First-principles data

Neutral Rh on the Al site (Rh_Al) in Sc2Rh5AlB2 [No. 127] (40-atom cell) was studied in SG4, where its calculated HOMO-LUMO energy gap ΔE_HL equals 0.000 eV.
Fe substituting for Si in SiO2 [P6322] (1 in 12) was studied in HSEsol, where its calculated HOMO-LUMO energy gap ΔE_HL equals 1.167 eV, its net spin magnetisation per cell equals 4 Bohr magnetons and its maximum spin magnetic moment on a single atom equals 3.583 Bohr magnetons.
The neutral As vacancy (V_As) in CuAu-I-type GaAs0.5Sb0.5 (32-atom cell) was studied in DFT (LDA), where its calculated HOMO-LUMO energy gap ΔE_HL equals 0.000 eV.
Se substituting for P (next to 4 Nb and 2 Ta) in TaNb3AsP3 [C2] (16.7% Se) was studied in AM05, where its calculated HOMO-LUMO energy gap ΔE_HL equals 0.000 eV.
Within revM11, Sb on the vanadium site (Sb_V) in Y2VO5 [No. 15] (1 in 4) is found to have a calculated HOMO-LUMO energy gap ΔE_HL of 8.625 eV, a net spin magnetisation per cell of 2 Bohr magnetons and a maximum spin magnetic moment on a single atom of 0.951 Bohr magnetons.
Co on the Si site (Co_Si) in B20 ruthenium monosilicide (1 in 16) was studied in DFT-r2SCAN (remark: doubtful: the moment doesn't fit the electron count, so bands are partly filled on this k-mesh), where its calculated HOMO-LUMO energy gap ΔE_HL equals 0.000 eV.
ZrTi3C2Se2 [No. 156] was studied in DFT-HSE06, where its calculated HOMO-LUMO energy gap ΔE_HL equals 0.000 eV.
The neutral As vacancy (V_As) in half-Heusler lithium zinc arsenide [No. 216] (48-atom cell) was studied in DFT-HSE06, where its calculated HOMO-LUMO energy gap ΔE_HL equals 0.000 eV and its maximum spin magnetic moment on a single atom equals 0.049 Bohr magnetons.